First-principles data

crystal	system	functional	remark	stable charge with the Fermi level at the VBM of In0.5Ga0.5As [e]	stable charge with the Fermi level at the CBM of In0.5Ga0.5As [e]
O vacancy with 2 N in place of 2 O beside it near the interface of Al2O3 on cation-terminated In0.5Ga0.5As(001)	0.1 Å beneath interface 1 in In0.5Ga0.5As, upper cation-terminated (001) In0.5Ga0.5As–Al2O3 interface	HISS	one site in one model; shallow levels aren't counted	0.00	-1